wurtzite ZnO with Mg on 75% of the cation sites (stress-free, one quasi-random Mg36Zn12O48 cell) was studied in DFT-LDA (remark: the same calculation in r2SCAN+rVV10 missed its lab check), where its optical permittivity perpendicular to c equals 3.30 and its optical permittivity along c equals 3.39.